Computed values

When rhombohedral Ba2Ge4Te3Se7 (R32) (temperature: 300) is calculated with r²SCAN+rVV10, the maximum directional lattice thermal conductivity at 300 K from the Boltzmann transport equation with r2SCAN is 0.24 W m⁻¹ K⁻¹, the average LTC at 300 K excluding isotope scattering, from r2SCAN Boltzmann transport calculations is 0.24 W m⁻¹ K⁻¹, the τ_4ph⁻¹/τ_tot⁻¹ for heat-carrying modes (r2SCAN-BTE, T = 300 K) is 22.1 %, the thermal-conductivity-weighted median phonon mean free path at 300 K from r2SCAN BTE calculations is 2.0 nm, the κ_ph,a (300 K, r2SCAN BTE) is 0.24 W m⁻¹ K⁻¹ and the b-axis lattice thermal conductivity at 300 K from the Boltzmann transport equation with r2SCAN is 0.24 W m⁻¹ K⁻¹.